First-principles data

Ta2W3S5Se5 in Cm, Te_{Se} (site 1 of 5), 1 in 15 by r2SCAN+SOC (remark: doubtful: it includes the strain energy of another functional's geometry) => substitutional energy 0.9 eV
Se (elemental selenium) in Pm-3m, (111)-oriented surface, 12.9 Å film by LDA => surface formation energy 0.6 J/m2 [experiment: Se (P3121): mean surface energy = 0.291 J/m² (sessile drop)]
Rb3LaCl6 in C2/m, (010)-oriented surface, 8.0 Å film by r2SCAN+D3(BJ)-ATM+SOC (remark: doubtful: it includes the strain energy of another functional's geometry) => surface formation energy 0.2 J/m2
Pt3RhNi2Al6 in I4mm by r2SCAN => calculated E_gap 0.0 eV
antifluorite Mg2Ge in Fm-3m, Nb substituting for Mg, 1 in 32 by vdW-DF2 (remark: doubtful: the moment doesn't fit the electron count, so bands are partly filled on this k-mesh) => net spin magnetisation per cell 1.324 Bohr magnetons, maximum local spin moment 0.719 Bohr magnetons
Zr3RhCu2Al3 in P-62m by WC (remark: doubtful: it includes the strain energy of another functional's geometry) => E_f -0.6 eV atom⁻¹
2H-tungsten(IV) telluride, Cl_{Te}, 1 in 16 by rVV10 => substitutional energy -0.3 eV
TiNb4TaC6 in P1, V_{C} (q = 0) (next to 4 Nb and 2 Ti), 36-atom cell by r2SCAN => density of states within about 0.4 eV of the Fermi energy 0.323 states/eV per atom